{"formula": "gas-phase reaction Ru(tmm)(CO)2 + Si(NH2)(OSiH3)3 → RuH(NHSi(OSiH3)3)(tmm)(CO)2", "case": "second reactant: a molecular model of an amino group on oxide; surface modeled: silicon oxynitride; tmm: trimethylenemethane", "xc": "ωB97X-D3(BJ)", "standard entropy of activation at 298 K (p° = 1 bar) on the triplet surface with respect to infinitely separated reactants [J/(mol K)]": -197.8, "zero-point correction to the triplet barrier height measured from the separated reactants [kJ mol⁻¹]": -17.1}